Computed values

DD-PBE0 + transition-state theory with r²SCAN prefactors run on O vacancy in low-density a-InGaZnO4 (density 4.75 g/cm³), 168-atom supercell, sample 8 (remark: a learned potential made the glass; not checked against measurements; corrected for the glass's own relaxation; a lower path may be missing) finished: log10 of the defect's diffusivity in cm²/s (at 100 °C, Fermi level at the conduction band minimum, with trapping at charge 0) = -44.7, log10 of the defect's diffusivity in cm²/s (at 200 °C, Fermi level at the conduction band minimum, with trapping at charge 0) = -35.7, log10 of the defect's diffusivity in cm²/s (at 300 °C, Fermi level at the conduction band minimum, with trapping at charge 0) = -29.8, log10 of the defect's diffusivity in cm²/s (at 400 °C, Fermi level at the conduction band minimum, with trapping at charge 0) = -25.6
CCSD(T)//ωB97X-D3(BJ) run on gas-phase dissociative ionization e⁻ + SnH3Ph → SnH2Ph + H⁺ + 2 e⁻ (remark: not checked against measurements) finished: thermochemical threshold energy at 0 K = 16.79 eV